- Ba4Si2Se3S5 (P1): AM05 (remark: doubtful: it includes the strain energy of another functional's geometry) energy of mixing from Ba2SiSe4 and Ba2SiS4 in the P21/m structure 17.16 meV/atom